LiSn2P2 (space group R-3m) by linear response in r2SCAN -> electron-phonon coupling λ 0.87
LiLuMg2Si2 (space group P-3m1) by DFT (r2SCAN) -> formation energy -0.39 eV per atom
LuAgCd<sub>2</sub>Te<sub>4</sub> (space group I-42m), temperature: 300, bands: hse06, carriers: electrons, doping: 19 by phonons at Γ and the response to a field (r2SCAN+rVV10) -> static permittivity, as AMSET was given it 9.6, polar phonon's effective energy 17 meV
Tc<sub>2</sub>FeGe (space group Fm-3m) by DFT (r2SCAN) -> volume 13.4 Å³ per atom